Q: What does r2SCAN meta-GGA give for Ni3GeS4 in Amm2?
A: The density of electronic states g(E) within roughly 0.4 eV on either side of the Fermi level is 0.742 states/eV per atom and the E − E(I-42m ordering) is 27.64 meV atom⁻¹.